At the DFT-HSE06 level, Nb replacing Hf next to S replacing O in monoclinic hafnium oxide (charge 0, spin 1/2, on the O site with 3 Hf at a mean 2.08 Å, about C1 symmetry, nucleus: Nb with 6 O at 2.09 to 2.23 Å and 1 S at 2.31 Å, part of the defect and with the most spin) shows a Voronoi spin population of the atom of 0.750 electrons, a s-orbital spin population in the atom's PAW sphere of 0.006 electrons, a local p-channel spin population (PAW-sphere projection) of 0.007 electrons and an integrated d spin density inside the atomic PAW sphere of 0.722 electrons.